First-principles data

Formula  Symmetry  Case  Functional  Remark  Result
Si (silicon)  -  $\mathrm{H_{i}}$-$\mathrm{Au_{Si}}$ pair, charge 0, Cs symmetry, atom: the defect's H, with 1 Si and 1 Au as neighbours  DFT (r2SCAN)  the ground state's spin is unsure  largest wavenumber from the one-atom partial Hessian (rest of the lattice frozen) 1563 cm⁻¹; Einstein-oscillator wavenumber ν̃_E for one atom vibrating along its second-stiffest axis in an otherwise rigid lattice 1012 cm⁻¹; lowest vibrational wavenumber from the single-atom partial Hessian (all other atoms frozen) 390 cm⁻¹
corundum (alumina)  -  $\mathrm{Ga_{Al}}$-$\mathrm{C_{Al}}$ pair, charge +1, C1 symmetry, atom: the defect's C, with 3 O as neighbours  DFT (r2SCAN)  -  largest wavenumber from the one-atom partial Hessian (rest of the lattice frozen) 1240 cm⁻¹; Einstein-oscillator wavenumber ν̃_E for one atom vibrating along its second-stiffest axis in an otherwise rigid lattice 1228 cm⁻¹; lowest vibrational wavenumber from the single-atom partial Hessian (all other atoms frozen) 719 cm⁻¹
4H-silicon carbide  -  $\mathrm{O_{i}}$-$\mathrm{N_{C}}$ pair, 4H polytype, charge -1, Cs symmetry, atom: the defect's N, with 4 Si as neighbours  DFT (r2SCAN)  further local modes may be missing  largest wavenumber from the one-atom partial Hessian (rest of the lattice frozen) 777 cm⁻¹; Einstein-oscillator wavenumber ν̃_E for one atom vibrating along its second-stiffest axis in an otherwise rigid lattice 683 cm⁻¹; lowest vibrational wavenumber from the single-atom partial Hessian (all other atoms frozen) 440 cm⁻¹
wurtzite GaN  P63mc  interstitial F, charge +1, C1 symmetry, atom: the defect's F, with 1 N and 1 Ga as neighbours  DFT (r2SCAN)  -  largest wavenumber from the one-atom partial Hessian (rest of the lattice frozen) 628 cm⁻¹; Einstein-oscillator wavenumber ν̃_E for one atom vibrating along its second-stiffest axis in an otherwise rigid lattice 259 cm⁻¹; lowest vibrational wavenumber from the single-atom partial Hessian (all other atoms frozen) 103 cm⁻¹
beta-silicon nitride  P6$_{3}$/m  $\mathrm{P_{N}}$, charge 0, C1 but nearly Cs symmetry, atom: the defect's P, with 3 Si as neighbours  DFT (r2SCAN)  -  largest wavenumber from the one-atom partial Hessian (rest of the lattice frozen) 572 cm⁻¹; Einstein-oscillator wavenumber ν̃_E for one atom vibrating along its second-stiffest axis in an otherwise rigid lattice 481 cm⁻¹; lowest vibrational wavenumber from the single-atom partial Hessian (all other atoms frozen) 277 cm⁻¹
monoclinic ZrO2  P21/c  N on O's site next to N on O's site, charge +3, at a 3-fold site of O, C1 symmetry, atom: one of the defect's two N, with 1 N and 3 Zr as neighbours  DFT (r2SCAN)  -  largest wavenumber from the one-atom partial Hessian (rest of the lattice frozen) 1352 cm⁻¹; Einstein-oscillator wavenumber ν̃_E for one atom vibrating along its second-stiffest axis in an otherwise rigid lattice 371 cm⁻¹; lowest vibrational wavenumber from the single-atom partial Hessian (all other atoms frozen) 321 cm⁻¹
α-quartz silica  P3$_{2}$21  $\mathrm{v_{Si}}$-$\mathrm{F_{O}}$ pair, charge +1, C1 symmetry, atom: the defect's O, with 1 O and 1 Si as neighbours  DFT (r2SCAN)  further local modes may be missing  largest wavenumber from the one-atom partial Hessian (rest of the lattice frozen) 752 cm⁻¹; Einstein-oscillator wavenumber ν̃_E for one atom vibrating along its second-stiffest axis in an otherwise rigid lattice 580 cm⁻¹; lowest vibrational wavenumber from the single-atom partial Hessian (all other atoms frozen) 350 cm⁻¹
AlN (aluminum nitride)  -  $\mathrm{H_{i}}$-$\mathrm{Ga_{Al}}$ pair, charge +1, Cs symmetry, atom: the defect's H, with 1 N as neighbours  DFT (r2SCAN)  the structure may be metastable in r2SCAN  largest wavenumber from the one-atom partial Hessian (rest of the lattice frozen) 3482 cm⁻¹; Einstein-oscillator wavenumber ν̃_E for one atom vibrating along its second-stiffest axis in an otherwise rigid lattice 567 cm⁻¹; lowest vibrational wavenumber from the single-atom partial Hessian (all other atoms frozen) 514 cm⁻¹
baddeleyite-type hafnium oxide  -  $\mathrm{N_{i}}$, charge 0, at a 3-fold site of O, C1 symmetry, atom: the defect's N, with 1 O and 4 Hf as neighbours  DFT (r2SCAN)  -  largest wavenumber from the one-atom partial Hessian (rest of the lattice frozen) 723 cm⁻¹; Einstein-oscillator wavenumber ν̃_E for one atom vibrating along its second-stiffest axis in an otherwise rigid lattice 536 cm⁻¹; lowest vibrational wavenumber from the single-atom partial Hessian (all other atoms frozen) 322 cm⁻¹
ordered Hf$_{0.5}$Zr$_{0.5}$O$_{2}$  Pc  $\mathrm{H_{i}}$-$\mathrm{C_{O}}$ pair, polar orthorhombic phase, Hf and Zr in alternate (001) planes, charge -1, at a 4-fold site of O, C1 symmetry, atom: the defect's H, with 1 C, 1 Hf and 2 Zr as neighbours  DFT (r2SCAN)  -  largest wavenumber from the one-atom partial Hessian (rest of the lattice frozen) 2859 cm⁻¹; Einstein-oscillator wavenumber ν̃_E for one atom vibrating along its second-stiffest axis in an otherwise rigid lattice 1008 cm⁻¹; lowest vibrational wavenumber from the single-atom partial Hessian (all other atoms frozen) 726 cm⁻¹
bixbyite indium oxide  -  $\mathrm{H_{i}}$-$\mathrm{Al_{In}}$ pair, charge +1, C1 symmetry, atom: the defect's H, with 1 O as neighbours  DFT (r2SCAN)  -  largest wavenumber from the one-atom partial Hessian (rest of the lattice frozen) 3323 cm⁻¹; Einstein-oscillator wavenumber ν̃_E for one atom vibrating along its second-stiffest axis in an otherwise rigid lattice 971 cm⁻¹; lowest vibrational wavenumber from the single-atom partial Hessian (all other atoms frozen) 808 cm⁻¹
cubic diamond (carbon)  -  $\mathrm{H_{i}}$-$\mathrm{Si_{C}}$ pair, charge +1, C1 symmetry, atom: the defect's H, with 2 C as neighbours  DFT (r2SCAN)  -  largest wavenumber from the one-atom partial Hessian (rest of the lattice frozen) 3106 cm⁻¹; Einstein-oscillator wavenumber ν̃_E for one atom vibrating along its second-stiffest axis in an otherwise rigid lattice 1386 cm⁻¹; lowest vibrational wavenumber from the single-atom partial Hessian (all other atoms frozen) 520 cm⁻¹
β-Ga2O3  C2/m  N on O's site next to interstitial Ga, charge +2, at a 3-fold site of O and a 4-fold site of Ga, C1 but nearly Cs symmetry, atom: the defect's N, with 4 Ga as neighbours  DFT (r2SCAN)  -  largest wavenumber from the one-atom partial Hessian (rest of the lattice frozen) 802 cm⁻¹; Einstein-oscillator wavenumber ν̃_E for one atom vibrating along its second-stiffest axis in an otherwise rigid lattice 679 cm⁻¹; lowest vibrational wavenumber from the single-atom partial Hessian (all other atoms frozen) 578 cm⁻¹
Si$_{2}$N$_{2}$O (disilicon dinitride oxide)  Cmc2$_{1}$  $\mathrm{C_{N}}$, charge -1, C1 symmetry, atom: the defect's C, with 3 Si as neighbours  RPBE at r2SCAN's lattice  -  largest wavenumber from the one-atom partial Hessian (rest of the lattice frozen) 1005 cm⁻¹